Simulation summary

(101)-oriented α-cristobalite SiO$_{2}$ with a single-silanol surface concentration of 4.9 × 10¹⁴ cm⁻², Al atom (bonded to 3 Br, and to O of the surface) of intact adsorbed AlBr3, 0.61 nm⁻² coverage / r²SCAN+rVV10 / minimum Al–Br bond length 2.25 Å / maximum Al–Br bond length 2.31 Å / length of the Al-O bond to the substrate 1.87 Å / z − z(top heavy atom of the adsorbate-free surface) 1.7 Å